DFT results

RuSi (ruthenium monosilicide) (Pm-3m), (110)[001] shear with a fixed superimposed hydrostatic pressure of 8 GPa, other stresses relaxed to their hydrostatic values, stress and strain in excess of the hydrostatic preload by DFT (r2SCAN) (remark: past the first instability in r2SCAN) => strain enthalpy (at 14% shear strain) 77.7 meV/atom, strain enthalpy (at 17.5% shear strain) 119.9 meV/atom, strain enthalpy (at 21% shear strain) 167.1 meV/atom, strain enthalpy (at 24.5% shear strain) 216.6 meV/atom, strain enthalpy (at 28% shear strain) 266.8 meV/atom, strain enthalpy (at 31.5% shear strain) 316.9 meV/atom